First-principles data

[ωB97M-V/C-PCM//B3LYP-D4] Si–N bond cleavage in SiF₃-NHSiH₃ (a silicon nitride cluster model) by HF₂⁻ with NH₄⁺ in aqueous solution, 1 M pre-complexed etchant, +3 explicit H2O, associative route (remark: this method missed its lab check): Gibbs free energy change from the separated reactants to the fourth intermediate (an adduct) at 25 °C = -50.6 kJ mol⁻¹, ΔG(TS5, Si-N breaking) at 25 °C relative to separated reactants = -13.2 kJ mol⁻¹
[LC-ωPBE-D3(BJ)/SMD//B3LYP-D4] GeF₃-NHGe(OH)₃ + HCl reaction in water (Ge–N cleavage, cluster model of an oxidized Ge nitride surface), 1 M pre-complexed etchant, +3 explicit H2O, associative route (remark: this method missed its lab check): Gibbs free energy change from the separated reactants to the fourth intermediate (an adduct) at 25 °C = -47.5 kJ mol⁻¹, Gibbs energy ΔG of the post-reactive complex relative to the reactants at infinite separation (25 °C) = -59.4 kJ mol⁻¹